First-principles data

Formula; System; Theory; Remark; Result
an O vacancy in amorphous InGaZnO4 of low density (4.75 g/cm³); mean over samples, Fermi level at the conduction band minimum, against ½O2; HSE06; "a learned potential made the glass; not checked against measurements"; ΔE_f(min) + ΔE_m(long-range) for charge state +2 4.41 eV
V_O in a-In-Ga-Zn-O (In:Ga:Zn = 1:1:2); model 5 (162 atoms/cell), Fermi level at E_C, reservoir ½O₂; HISS; "a learned potential made the glass; not checked against measurements"; ΔE_f(min) + ΔE_m(long-range) for charge state +2 5.25 eV
interstitial H in amorphous In-Ga-Zn-O with an In:Ga:Zn atomic ratio of 1:3:2; model 5 (168 atoms/cell), Fermi level at E_C, reservoir ½H₂; HSE06 (relaxed in HSE06); "a learned potential made the glass; the activation energy is too high, to judge by measurements"; ΔE_f(min) + ΔE_m(long-range) for charge state +1 0.69 eV
V_O in a-In-Ga-Zn-O (In:Ga:Zn = 1:2:1); model 1 (171 atoms/cell), Fermi level at E_C, reservoir ½O₂; DD-PBE0; "a learned potential made the glass; not checked against measurements"; ΔE_f(min) + ΔE_m(long-range) for charge state +2 4.86 eV